Simulation summary

## orthorhombic Hf₂NiN (hafnium nickel nitride) in Cmcm, orthorhombic
r2SCAN meta-GGA results
real part of the dielectric function at 633 nm: 1.4
Im(ε) at 633 nm: 14

## monoclinic RbKPbS₂ (rubidium potassium lead sulfide) in C2/m, monoclinic
r2SCAN+rVV10 results
E_form: -1.0 eV atom⁻¹

## monoclinic BaN₃Cl in P2₁/m, monoclinic
r2SCAN meta-GGA results
stiffness coefficient c46: 2.2 GPa

## C16H19OP in P21
r2SCAN+rVV10 results
per-atom electron population of the occupied O(2p) states: 5.0
O 2p-band center vs. VBM (occupied states): -1.40 eV